Computed values

PtNiSi2 (space group Pmc21), (010) surface, 5.7 Å film | DFT (LDA) | density of states within about 0.2 eV of the Fermi energy 0.584 states/eV per atom
NiAl (nickel monoaluminide) (space group R-3m), (10-10) slab, 8.7 Å slab | DFT (LDA) | density of states within about 0.2 eV of the Fermi energy 0.574 states/eV per atom
TiVN2 (space group P4/mmm), (110) surface, 8.3 Å film | DFT (LDA) | density of states within about 0.2 eV of the Fermi energy 0.672 states/eV per atom
YRu2Si2 (space group I4/mmm) | DFT-r2SCAN | density of states within about 0.2 eV of the Fermi energy 0.463 states/eV per atom
α-elemental tantalum | DFT-PBEsol | density of states within about 0.2 eV of the Fermi energy 1.308 states/eV per atom | mean magnitude of the group velocity on the Fermi surface 6.120 10⁵ m/s
HfTiN2(110) (space group P4/mmm), 8.8 Å slab | DFT-PBE (remark: doubtful: the k-mesh, or the interpolation on it, may be too coarse) | density of states within about 0.2 eV of the Fermi energy 0.509 states/eV per atom
L11 PtCo(11-20) (space group R-3m), 5.4 Å slab | DFT-PBE | density of states within about 0.2 eV of the Fermi energy 1.313 states/eV per atom | spin polarization near the Fermi level -73.96 % | maximum atom-resolved spin moment 2.027 Bohr magnetons
HfVSe4 (space group C2/m), atomically thin sheet, 2 monolayers | rSCAN | density of states within about 0.2 eV of the Fermi energy 0.292 states/eV per atom | spin polarization near the Fermi level 66.41 % | maximum atom-resolved spin moment 1.389 Bohr magnetons
LaRu2P2(101) (space group I4/mmm), 7.6 Å slab | DFT-r2SCAN | density of states within about 0.2 eV of the Fermi energy 0.766 states/eV per atom
Heusler Co2FeGe (space group Fm-3m), (110) surface, 4.0 Å film | DFT (LDA) | density of states within about 0.2 eV of the Fermi energy 0.897 states/eV per atom | spin polarization near the Fermi level -35.50 % | maximum atom-resolved spin moment 2.906 Bohr magnetons
LaMnFeGe2(100) (space group I-4m2), 6.2 Å slab | DFT-PBE | density of states within about 0.2 eV of the Fermi energy 0.727 states/eV per atom | maximum atom-resolved spin moment 2.958 Bohr magnetons
NiFe(110) (space group P4/nmm), 7.0 Å slab | DFT-PBE | density of states within about 0.2 eV of the Fermi energy 1.093 states/eV per atom | spin polarization near the Fermi level -62.40 % | maximum atom-resolved spin moment 2.889 Bohr magnetons
Nb2Cr2CN (space group P4mm) | DFT (LDA) | density of states within about 0.2 eV of the Fermi energy 0.429 states/eV per atom
half-Heusler MnPtSb(110), 11.0 Å slab | DFT-PBE | density of states within about 0.2 eV of the Fermi energy 0.415 states/eV per atom | spin polarization near the Fermi level 38.59 % | maximum atom-resolved spin moment 3.907 Bohr magnetons
NbWO4 (space group P-421m), (100) surface, 9.9 Å film | DFT-PBE (remark: doubtful) | density of states within about 0.2 eV of the Fermi energy 0.224 states/eV per atom
FeB (iron monoboride), (001)-cut slab, thickness: approx. 7 Å | RPBE | density of states within about 0.2 eV of the Fermi energy 0.784 states/eV per atom | spin polarization near the Fermi level -59.00 % | maximum atom-resolved spin moment 1.706 Bohr magnetons
InSb (indium monoantimonide) (space group P4/nmm), atomically thin sheet, 2 monolayers | PBE+D3(BJ) (remark: doubtful: the k-mesh, or the interpolation on it, may be too coarse) | density of states within about 0.2 eV of the Fermi energy 0.132 states/eV per atom
In2Te3 (space group R-3m), sheet, 1 layer | PBEsol+D3(BJ) | density of states within about 0.2 eV of the Fermi energy 0.400 states/eV per atom
AuCu3Sn4 (space group C2/m), (010) surface, 8.5 Å film | DFT (LDA) | density of states within about 0.2 eV of the Fermi energy 0.456 states/eV per atom
MoW5(010) (space group Cmmm), 13.5 Å slab | DFT (LDA) | density of states within about 0.2 eV of the Fermi energy 0.651 states/eV per atom
fcc cobalt metal(111), 12.2 Å slab | DFT (LDA) | density of states within about 0.2 eV of the Fermi energy 1.020 states/eV per atom | spin polarization near the Fermi level -67.98 % | maximum atom-resolved spin moment 1.717 Bohr magnetons
In2Al5 (space group C2/m), (100) surface, 8.9 Å film | RPBE (remark: doubtful) | density of states within about 0.2 eV of the Fermi energy 0.449 states/eV per atom
YAlGe (space group Cmcm) | DFT-PBE | density of states within about 0.2 eV of the Fermi energy 0.260 states/eV per atom
L12 Pd3Fe(111), 4.4 Å slab | DFT-PBEsol | density of states within about 0.2 eV of the Fermi energy 1.028 states/eV per atom | spin polarization near the Fermi level -56.04 % | maximum atom-resolved spin moment 3.280 Bohr magnetons